We ran ωB97X-D3(BJ) on the reactant complex of the gas-phase protolysis Sc(Me-amd)3 + H2O2 → Sc(Me-amd)2(OOH) + HMe-amd (singlet; HMe-amd: N,N'-dimethylacetamidine, Me-amd: N,N'-dimethylacetamidinate) and found that its r(H–N) for the bond made in the reaction is 1.68 angstrom and its Mayer bond order for the hydrogen–nitrogen bond established in the course of the reaction is 0.07.
We ran r2SCAN meta-GGA on Sn on Hf's site next to interstitial H in monoclinic HfO2 (P21/c) (net spin 0 μB at charge -1 and 1 μB at charge -2, in a metastable form at charge -2) (remark: one charge is never the lowest (negative U); the pair isn't bound at some charges; the host also self-traps holes; such values missed their lab check) and found that its PL band width W(0 K) for hole capture by the -2 state is 0.59 eV.